{"compound": "O₃/anatase TiO₂(001) adsorption system with a bare substrate", "system": "coverage 0.78 per nm², reacted: split into O2 (on O and Ti) and O (on O and Ti), 1 O-O bond opened", "method": "r2SCAN+rVV10", "remark": "the real surface's reconstruction is left out; the surface is metastable, as it has a lower form; other products may be lower", "reactive adsorption energy from the gas (negative if exothermic) [eV]": -2.15}